Simulation summary

Within PBEsol, S substituting for B in ZrFe3B2 [P6/mmm] (1 in 12) is found to have a substitutional energy of -0.25 eV.
the ilmenite-type ZnSnO3 (11-20) surface [R-3] (8.0 Å thin film) was studied in HSE06, where its ionization potential (IP) equals 8.06 eV.
The (1 0 0) face of Ag5Al3 intermetallic [C2/m] (4.6 Å thin film) was studied in PET-OMat-S (machine-learned potential), where its surface energy per unit area equals 0.75 J/m^2.
Zinc replacing manganese (next to 4 Ge and 4 Mn) in Hg2CuTi-type Mn2CoGe (site fraction 1/16) was studied in PBEsol (remark: doubtful), where its density of states within about 0.4 eV of the Fermi energy equals 0.718 states/eV per atom, its degree of spin polarisation around E_F equals 61.78 %, its total magnetic moment per cell equals 25 μ_B and its largest atomic spin magnetic moment equals 2.766 μ_B.
the TbOCl (1 0 0) surface [P4/nmm] (5.8 Å thin film) was studied in r2SCAN (remark: doubtful: the cell isn't fully relaxed), where its electron affinity (EA) equals 3.64 eV.
Within PET-OMat-S (machine-learned potential), the (1 0 0) face of rhodium nickel germanide (Rh4Ni3Ge) [I4/mmm] (9.5 Å thin film) is found to have a surface energy per unit area of 1.94 J/m^2.
A neutral vacancy on the hafnium sublattice (next to 2 S and 4 Se) in a sheet of HfSSe (36-atom supercell, elemental reference states) was studied in SevenNet-0 (machine-learned potential), where its formation energy E_f equals 6.14 eV.
Cu3Au-type MgPt3 was studied in HSE06, where its computed band gap equals 0.00 eV.
niobium tungsten aluminum nitride (NbW2AlN4) [P3m1] was studied in HSE06 (remark: doubtful: it includes the strain energy of another functional's geometry), where its formation energy equals -0.49 eV atom⁻¹.
Within LDA, the (1 1 0) face of Ti2Ni2AlBi intermetallic [I-42d] (10.3 Å thin film) (remark: doubtful: it includes the strain energy of another functional's geometry) is found to have a surface energy per unit area of 1.96 J/m^2.
Within HSE12s, the (001) surface of Mg3Zn9Al2 [Immm] (11.7 Å film) is found to have an E_vac − E_F of 3.91 eV.
The (001) surface of BaCu2Se2 [Pnma] (10.6 Å film) was studied in HSE12s, where its electron affinity (EA) equals 1.91 eV.